compound	system	functional	remark	result
gas-phase dissociative ionization e⁻ + acnac → CH3CCHC(O)CH3⁺ + NMe + 2 e⁻	parent molecule: the neutral radical of the 4-methylamino-3-penten-2-onato ligand	r2SCAN-D4//ωB97X-D3(BJ)	not checked against measurements	Eth (thermochemical, 0 K) 11.29 eV
amorphous Al2O3 surface at a coverage of 7.2 OH per nm²	surface O atom (bonded to H and Al, and to B of the adsorbate; 0.5 Å below the adsorbate-free surface's top heavy atom) beside reacted B2H6 (rearranged), 0.90 nm⁻² coverage	r2SCAN+rVV10	one small patch, and a learned potential made the glass; the surface is metastable, as it has a lower form; other products may be lower	O–H bond length 0.96 Å; O–Al bond length 1.93 Å; distance from surface O to the bonded B atom of the adsorbate 1.48 Å
otherwise H-covered Si(110)	band of the umbrella of GeH3 bonded to Ge (one mode per cell) at the reacting site before the step GeH3* → GeH* + H2(g) (at two bonded surface atoms (Ge-GeH3 and Ge-H)), 1.3 nm² cell	DFT (PBEsol)	not checked against measurements; rough, from few k-points	IR intensity per cell summed over both in-plane directions 170 km/mol
wurtzite-structure Al0.75Sc0.25N with 8.33% of its cation sites occupied by B	fully relaxed Al32Sc12B4N48 supercell, one special quasi-random structure	HSE06 hybrid DFT	the same calculation in r2SCAN+rVV10 missed its lab check	basal-plane high-frequency permittivity ε∞,11, 3 ∥ c 4.66; electronic dielectric constant along [0001] 4.85